Within r2SCAN+rVV10, substitutional phosphorus on the sulfur site (P_S) in CoTeS2 in R-3m (7.14% P) (remark: doubtful: the cells may differ in a second way, such as a distortion that only some of them made, so their differences needn't come from the stated change) is found to have a density of states within about 0.4 eV of the Fermi level of 0.303 states/eV per atom.
Within N12, substitutional gold on the nickel site (Au_Ni) in Sc2RuNi in P4/mmm (1 in 8) is found to have a density of states within about 0.4 eV of the Fermi level of 0.471 states/eV per atom.
In8Bi4Se3S in C222 was studied in BEEF-vdW, where its density of states within about 0.4 eV of the Fermi level equals 0.336 states/eV per atom.
ScNbPd6 in P4/mmm was studied in DFT (LDA), where its density of states within about 0.4 eV of the Fermi level equals 0.493 states/eV per atom.
Substitutional fluorine on the oxygen site (F_O) in CaLa2CrO6 in R-3 (1 in 18) was studied in DFT-PBEsol, where its density of states within about 0.4 eV of the Fermi level equals 0.335 states/eV per atom, its spin polarisation near the Fermi level equals 100 %, its net spin moment of the cell equals 7 μB and its largest spin moment on one atom equals 2.003 μB.
Within SOGGA, MgScCu2 in Fm-3m is found to have a density of states within about 0.4 eV of the Fermi level of 0.630 states/eV per atom.
Within r2SCAN+rVV10, Ba substituting for Sr in Sr2Pt3Sn in R-3m (1 in 8) is found to have a density of states within about 0.4 eV of the Fermi level of 0.432 states/eV per atom.
Neutral palladium on the calcium site (Pd_Ca) in Ca2Pd4InSb3 in P-4m2 (30-atom cell) was studied in HSEsol, where its density of states within about 0.4 eV of the Fermi level equals 0.403 states/eV per atom.
A neutral lanthanum vacancy (V_La) in LaPdGaN in P4/nmm (32-atom cell) was studied in DFT-HSE06, where its density of states within about 0.4 eV of the Fermi level equals 0.242 states/eV per atom.
Neutral platinum on the arsenic site (Pt_As) (site 2 of 2) in CaPtAs in P-6m2 (36-atom cell) was studied in DFT-r2SCAN (remark: doubtful), where its density of states within about 0.4 eV of the Fermi level equals 0.432 states/eV per atom.
Substitutional yttrium on the lanthanum site (Y_La) in LaRhP in I4_1md (1 in 10) was studied in DFT-PBEsol, where its density of states within about 0.4 eV of the Fermi level equals 0.569 states/eV per atom.
Co substituting for Pt in Nb2PtSi2 in C2/m (1 in 6) was studied in DFT-HSE06, where its density of states within about 0.4 eV of the Fermi level equals 0.289 states/eV per atom.
Within DFT-r2SCAN, a neutral hafnium self-interstitial (Hf_i) in Hf4BC3 in Pm-3m (32-atom cell) is found to have a density of states within about 0.4 eV of the Fermi level of 0.150 states/eV per atom.
Within r2SCAN+SOC, Ba2Pt6GaAs in R-3m is found to have a density of states within about 0.4 eV of the Fermi level of 0.387 states/eV per atom.
Sr2PtZn3Ga4 in P-4m2 was studied in r2SCAN+SOC, where its density of states within about 0.4 eV of the Fermi level equals 0.413 states/eV per atom.
Within GAM, La3PdSn3Ge2 in P31m is found to have a density of states within about 0.4 eV of the Fermi level of 0.715 states/eV per atom.
BaCuZnAl in R3m was studied in DFT-r2SCAN, where its density of states within about 0.4 eV of the Fermi level equals 0.525 states/eV per atom.
Within DFT-PBEsol, In2ScAg3 in P4/mmm is found to have a density of states within about 0.4 eV of the Fermi level of 0.499 states/eV per atom.
YCo2Zn10 in C2/m was studied in DFT-PBEsol (remark: doubtful: it relaxed to a cell whose proportions differ from the given one's by over 8%), where its density of states within about 0.4 eV of the Fermi level equals 0.516 states/eV per atom, its spin polarisation near the Fermi level equals -21.99 % and its largest spin moment on one atom equals 1.082 μB.
A neutral gold self-interstitial (Au_i) in Y2Au2Sn in P4_2/mnm (40-atom cell) was studied in DFT-HSE06, where its density of states within about 0.4 eV of the Fermi level equals 0.354 states/eV per atom.
Within DFT-HSE06, substitutional cadmium on the silver site (Cd_Ag) (site 1 of 3) in Sc6IrAg5 in Immm (1 in 10) is found to have a density of states within about 0.4 eV of the Fermi level of 0.552 states/eV per atom.
Neutral ruthenium on the tantalum site (Ru_Ta) (next to 6 Ru and 8 Ta) in Ta2Ru in Cmcm (36-atom cell) was studied in HISS, where its density of states within about 0.4 eV of the Fermi level equals 0.400 states/eV per atom.
Neutral selenium on the sulfur site (Se_S) (next to 2 Ta and 1 W) in Ta3WS6Se2 in Imm2 (24-atom cell) was studied in HISS, where its density of states within about 0.4 eV of the Fermi level equals 0.326 states/eV per atom.
Mo substituting for Hf in MgHfBi in I4/mmm (1 in 10) was studied in AM05, where its density of states within about 0.4 eV of the Fermi level equals 0.462 states/eV per atom.